First-principles data

* the reaction Mo(PF3)6* → Mo(PF3)5* + PF3* on Mo(110) precovered with 3.4 I per nm², 1.75 nm² cell: RPBE//rev-vdW-DF2 (remark: this method puts whole depositions too far uphill; a ligand is bound by another atom than usual; an adsorbed state may be short-lived) reaction energy E_rxn, non-interacting separate adsorbates 0.71 eV
* the reaction Rh(CH2CHCH2)(CO)2* → Rh(CO)2* + CH2CHCH2* on Rh(111) precovered with 7.9 CO per nm², 1.01 nm² cell: optB88-vdW//rev-vdW-DF2 (remark: the same calculation in rev-vdW-DF2 missed its lab check on clean surfaces' barriers; the barrier may be too high, as the path starts above the reactants' lowest state; the layer rearranges into a higher form than its reference, and a lower one may exist; a lower path may have been missed) transition-state energy relative to the adsorbed reactant 2.04 eV, transition-state energy referenced to the vapor-phase reactant -0.16 eV
* Ta₂C [#164], Bi(Ta) defect: PBEsol on r²SCAN geometries (remark: not checked against measurements) solution energy of Bi relative to bulk Bi and bulk Ta 5.02 eV
* upward diffusion of subsurface boron at the Co/Si-terminated (110) facet of CoSi₂, 1.2 B atoms/nm², from its most stable site 2.15 to 4.3 Å deep to that up to 2.15 Å deep: BEEF-vdW on rescaled rev-vdW-DF2 geometries (remark: not checked against measurements; a lower route may have been missed; the saddle leads to a state with a displaced host atom; not the effective barrier, as the route passes a lower minimum that would trap the atom) saddle-point energy relative to the initial site, ZPE not included 0.86 eV
* Co(404̄3) surface [#194], unreconstructed, terrace ending in a close pair of planes, vicinal to (10-11), lowest-energy edge termination in PBEsol, whose least coordinated atom is Co with 8 neighbours: RPBE on rescaled PBEsol geometries (remark: not checked against measurements) work function 4.6 eV; vs lab value: Co (hcp, P63/mmc): work function 5 eV
* amorphous In-Ga-Zn oxide (In:Ga:Zn = 1:2:1), Zn atom (bonded to 4 O; 3.10 Å from the defect) at an O vacancy holding one H (charge +1; as H on metal; the missing O was bonded to 1 In and 2 Ga; nearest metals Ga at 1.7 Å, In at 2.7 Å, Ga at 2.9 Å, Ga at 3.0 Å and Zn at 3.1 Å): r2SCAN meta-GGA (remark: such values missed their lab check; a learned potential made the glass) ⁶⁷Zn NMR quadrupolar coupling parameter C_Q -28.6 MHz, quadrupole asymmetry parameter η 0.64
* gaseous Ni(C2Me2)(CO)2, name: (2-butyne)dicarbonylnickel: binary-encounter-Bethe (BEB) theory on G0W0 levels//ωB97X-D3(BJ) (remark: not checked against measurements) ionization rate constant Kiz for Maxwellian electrons at Te = 2 eV 6.8e-16 m³/s, ionization rate constant Kiz for Maxwellian electrons at Te = 3 eV 4.3e-15 m³/s, ionization rate constant Kiz for Maxwellian electrons at Te = 5 eV 2.5e-14 m³/s, ionization rate constant Kiz for Maxwellian electrons at Te = 10 eV 1.3e-13 m³/s
* hexagonal La₂O₃, F(O)–V(O) center, charge -2, spin 3/2, on the O site with 6 La at a mean 2.73 Å and the O site with 4 La at a mean 2.39 Å, about Cs symmetry, nucleus: La with 6 O at 2.31 to 2.73 Å and 1 F at 2.96 Å, 3.83 Å from the atom with the most spin: HSE06 hybrid DFT (remark: hardly checked against measurements for such a metal; the ground state is unsure; the orbital term is left out, and may be large; the isotropic part lacks core polarization) isotropic hyperfine constant a_iso of ¹³⁹La 81.0 MHz, ¹³⁹La dipolar hyperfine term A_dip (A∥ = A_iso + 2A_dip) 8.66 MHz
* baddeleyite (ZrO₂), La(Zr)–Hᵢ center, charge +1, spin 1/2, about C1 symmetry, nucleus: Zr with 7 O at 2.03 to 2.45 Å, 2.06 Å from the atom with the most spin: HSE06 hybrid DFT (remark: a lower, rearranged state exists; the isotropic part is numerically unsure by about 3 MHz; the isotropic part lacks core polarization) isotropic hyperfine parameter a for zirconium-91 14.5 MHz
* wurtzite AlN [P63mc], Be on Al's site next to O on N's site, charge 0, atom: Be with 3 N at 1.72 Å, part of the defect: r2SCAN meta-GGA ground-state q_Bader(Be) 1.69 e
* 4H-SiC [P63mc], Al on Si's site next to Al on Si's site, on the quasi-cubic site of Si and the quasi-cubic site of Si, net spin 2 μB at charge 0 and 1 μB at charge -1, in a metastable form at charge -1: HISS (remark: the spin is unsure; from an extrapolated curve; such values missed their lab check) Franck–Condon shift dFC in charge state 0, from the geometry of charge state -1 0.14 eV, S (q = 0, from the q = -1 geometry) 1.9
* CdI2-type HfS₂, Bi(S) defect, with the pure elements as reservoirs: HSE06 hybrid DFT (remark: not converged with the cell's size; an unsure finite-size correction; not checked against measurements) formation energy in the +5 charge state with the Fermi level at the valence band maximum 0.04 eV
* NiSi [Pnma], Ca migration by the vacancy mechanism, on Si's site, paired with a vacancy of Si, axes b < a < c: optB86b-vdW on r²SCAN geometries (remark: not checked against measurements; an upper bound; activation energies built on it missed their lab check) diffusion barrier along [010] 1.42 eV, upper limit on the migration energy for diffusion in all three dimensions 1.69 eV, energy of the highest solute–vacancy exchange transition state above the lowest-energy solute–vacancy pair 1.31 eV
* Hf(CH3O)(MeCp)2(CH3)(NH3) adsorbed on Hf/N-terminated HfN(100): rev-vdW-DF2 maximum C-C bond length within the adsorbate 1.50 Å, length of the longest Hf-H bond within the adsorbed species 2.17 Å, length of the longest C-H bond within the adsorbed species 1.18 Å, d_Hf–O of the adsorbed species 2.15 Å, d_C–O of the adsorbed species 1.42 Å, d_Hf–N of the adsorbed species 2.47 Å
* FSG (SiOF) with 7 at.% F (modeled as Si₃₆F₈O₆₈), reaction Si-O + HBr → Si-Br + H-O of one molecule with one Si-O bond, at one 1.62 Å bond picked as typical, with the attacked Si bonded to 4 O, and the leaving O to 2 Si at an angle of 150° to the bond: rev-vdW-DF2 on r²SCAN+rVV10 geometries (remark: not checked against measurements; the glass is a bond-switching model) energy of the pre-reaction complex relative to the gas-phase molecule and the bare glass -0.07 eV
* rutile SnO₂, Zn(Sn) defect, charge +2, spin 2, about C2v symmetry, nucleus: Sn with 6 O at 2.02 to 2.19 Å, 3.72 Å from the atom with the most spin, mean of 4 alike: HSE06 hybrid DFT (remark: a lower, rearranged state exists) Voronoi atomic spin population ρ -0.007 electrons, l = 0 projected spin population in the atom's PAW sphere -0.003 electrons, PAW-sphere p spin population of the atom -0.006 electrons, d-orbital spin population in the atom's PAW sphere -0.003 electrons, f-orbital spin population in the atom's PAW sphere 0.001 electrons
* amorphous indium-gallium oxide (1:2 In:Ga), In atom (with a share of the trapped electrons; neighbours O at 2.14, 2.20, 2.28, 2.34, 2.53 and 2.62 Å; nearest metal In at 2.69 Å; 2.66 Å from the defect) at interstitial H (charge -1; as a hydroxyl; nearest metals Ga at 2.4 Å, Ga at 2.6 Å, In at 2.7 Å, Ga at 2.9 Å and In at 2.9 Å): HSE06 ΔSCF on r²SCAN geometries (remark: not checked against measurements; a learned potential made the glass; metals trap two of the electrons, and in HSE06 such forms are almost never as stable as charge +1; includes a lasting rearrangement of the glass; without the cell's charged background, about 0.2 eV higher per unit of positive charge) In 3d core-level binding energy shift relative to the In average in the defect-free film -0.27 eV
* adsorbed Al(CH₃)₃ on the aluminum-terminated (001) surface of θ-phase CuAl₂ precovered by 6.8 iodine atoms per square nanometer, 1.46 nm² cell: rev-vdW-DF2 (remark: this method missed its lab check on clean surfaces; the surface itself rearranges) adsorption energy E_ads (negative = bound) -0.49 eV
* amorphous multicomponent oxide with In, Ga and Zn cations in a mole ratio of 2:3:1, O atom (bonded to 3 In and 1 Zn; to 3 In without the defect; 3.33 Å from the defect) at interstitial H (charge -1; as H on metal; nearest metals Zn at 1.6 Å, Ga at 1.7 Å, Ga at 3.2 Å, Ga at 3.5 Å and Zn at 3.6 Å): HSE06 on r²SCAN geometries (remark: such values missed their lab check; a learned potential made the glass; usually not the lowest form at this charge) ¹⁷O quadrupole coupling constant (C_Q) 1.61 MHz
* free-standing (100) slab of polar orthorhombic (Pca21) HfO₂ with 6 cation layers, polar axis c, 1×2 cell, bare, doped with 2 Sm for Hf and 1 O vacancy per 51 Å² cell, dopants in the middle layers: one-shot HSE06 on r²SCAN+rVV10 orbitals and geometries (remark: not checked against measurements; the doped film is only metastable; includes a rearrangement of a face) Sm solution energy with bixbyite Sm₂O₃ as source and monoclinic HfO₂ as sink 0.744 eV per Sm
* amorphous multicomponent oxide with In, Ga and Zn cations in a mole ratio of 1:1:2, O atom (bonded to 2 In and 2 Zn; 3.92 Å from the defect) at an O vacancy with one H 3.1 Å away (charge -1; as H on metal; the missing O was bonded to 2 Ga and 1 Zn; the metals nearest to the vacant site are In at 1.8 Å, Zn at 2.1 Å, Ga at 2.7 Å, In at 3.0 Å and Ga at 3.1 Å): r2SCAN meta-GGA (remark: such values missed their lab check; a learned potential made the glass; it may ionize in a larger cell; metals trap two of the electrons, and in HSE06 such forms are almost never as stable as charge +1) ¹⁷O quadrupole coupling constant (C_Q) 1.03 MHz, quadrupole asymmetry parameter η 0.51
* HfO2 [Pca21], C on O's site next to N on O's site, charge 0, at a 4-fold site of O, C1 symmetry: r2SCAN meta-GGA d(C–N) at the defect 1.456 Å, net spin magnetic moment 1 μB
* Al₃YN₄ [#8], vanadium substitutional on aluminum, an ordered alloy, on the 2a site with 4 N neighbours at a mean 1.95 Å: r2SCAN meta-GGA Bader charge on V for defect charge state q = +2 1.99 e, Bader charge on V for defect charge state q = +1 1.85 e, Bader charge on V for defect charge state q = 0 1.65 e, Bader charge on V for defect charge state q = -1 1.34 e
* 2-QL In₂S₃ film (α-In₂Se₃ prototype) with AbBcA–BaCcB stacking and an octahedral–octahedral interface, under a vertical pressure of 2 GPa, sites lettered from the bottom, anions in capitals: HSE06-D3(BJ) on r²SCAN+rVV10 geometries (remark: not checked against measurements; a layer's own planes slip at some shifts, so it may keep its form only by symmetry) Δφ (electrostatic potential in vacuum, above minus below) -8.2 mV